{"formula": "Fe₁₁Ir₄Mn", "sg": "Pm-3m", "case": "(001)-plane biaxial strain: -0.8%", "xc": "r²SCAN", "mean atomic volume [Å^3/atom]": 12.8}
{"formula": "CrN₄Ta₄W₃", "sg": "I4mm", "xc": "HSE06", "mean atomic volume [Å^3/atom]": 12.0}
{"formula": "C₁₈H₁₀Te₂", "sg": "P2₁/c", "xc": "r2SCAN+D4", "mean atomic volume [Å^3/atom]": 11.6}
{"formula": "C₄H₈N₂O₂Se", "sg": "P-1", "case": "(010)-plane biaxial strain: +0.5%", "xc": "HSE06+D3", "remark": "doubtful", "effective mass of electrons [mₑ]": 3.20}
{"formula": "Na2AgAuSe2", "sg": "P-6m2", "xc": "PBEsol", "bulk modulus [GPa]": 41}
{"formula": "GePtTa", "sg": "P2₁/m", "xc": "PBEsol", "formation energy per atom [eV per atom]": -0.41}
{"formula": "Li3NpSe4", "sg": "Fmmm", "xc": "r²SCAN", "N(E) within ~0.4 eV of E_F [states/eV per atom]": 0.334, "spin polarisation near the Fermi level [%]": 98.18, "largest atomic spin magnetic moment [μB]": 2.574}
{"formula": "As₂BaTi", "sg": "P6₃/mmc", "xc": "r²SCAN", "mean atomic volume [Å^3/atom]": 24.7}
{"formula": "LuNbSe₄", "sg": "C2/c", "case": "(001)-plane biaxial strain: -0.5%", "xc": "HSE06", "computed band-gap energy [eV]": 0.29}
{"formula": "Al₄CoNi₂W", "sg": "P4/mmm", "xc": "r²SCAN", "magnetization M [μ_B/atom]": 0.21}
{"formula": "Mo₂O₈Zr", "sg": "P-3m1", "xc": "rev-vdW-DF2", "harmonic mean of the directional hole effective masses [mₑ]": 3.219}
{"formula": "AlO₆ScZn₃", "sg": "R3m", "xc": "rVV10", "effective mass of electrons [mₑ]": 0.32}
{"formula": "Hg₈SeTe₇", "sg": "Pmm2", "xc": "r²SCAN", "formation energy per atom [eV per atom]": -0.20}
{"formula": "Ge₃SeTe₂", "sg": "Immm", "xc": "evGW@r2SCAN", "remark": "doubtful: the gap is so narrow that the bands may be crossed or inverted", "computed band-gap energy [eV]": 0.11}
{"formula": "B₂MgO₄", "sg": "I4/m", "xc": "RPA@r2SCAN", "formation energy per atom [eV per atom]": -2.62}
{"formula": "Al₄Ba", "sg": "I4/mmm", "case": "(001)-plane biaxial strain: +0.75%", "xc": "PET-OMAD-S (machine-learned potential)", "strain energy [meV/atom]": 0.765, "⟨σ_∥⟩ (tension positive) [GPa]": 0.737}
{"formula": "MoPtSe₆Zr", "sg": "P3m1", "xc": "r2SCAN+rVV10", "lattice parameter a [angstrom]": 3.634, "unit cell dimension c [angstrom]": 17.73, "density [g/cc]": 7.009, "mean nearest-neighbour (NN) spacing [angstrom]": 2.582}
{"formula": "BaBiCuS₃", "sg": "P2₁/m", "xc": "MACE-MPA-0 (machine-learned potential)", "bulk modulus [GPa]": 45}
{"formula": "HfZr", "sg": "P-6m2", "case": "+1% biaxial strain in the (0001) plane", "xc": "PBEsol", "minimum optical phonon frequency ω_min at the Γ point (imaginary modes negative) [cm-1]": 82.86}
{"formula": "Cl₄CsH₂K", "sg": "I422", "xc": "PBEsol", "remark": "doubtful", "harmonic mean of the directional hole effective masses [mₑ]": 1.299}
{"formula": "C4Cl3CoO4Ge", "sg": "R3", "case": "at 2 GPa", "xc": "r2SCAN+rVV10", "mean atomic volume [Å^3/atom]": 16.6}
{"formula": "AlGaSSeTe", "sg": "P1", "case": "-1.5% biaxial strain parallel to (100), zero out-of-plane strain", "xc": "HSE06", "absorption edge at α = 10 μm⁻¹ [eV]": 3.395, "optical reflectivity at a wavelength of 589 nm [%]": 21.11, "real refractive index (589 nm)": 2.700, "extinction coefficient at 589 nm": 0.000, "real refractive index (193 nm)": 2.505, "extinction coefficient at 193 nm": 2.272}
{"formula": "Au₃Co₃Mn₂", "sg": "Pmmm", "xc": "LDA", "magnetization M [μ_B/atom]": 1.37}
{"formula": "C₄Hf₃NZr₂", "sg": "R3m", "xc": "AM05", "remark": "doubtful: it includes the strain energy of another functional's geometry", "formation energy per atom [eV per atom]": -1.24}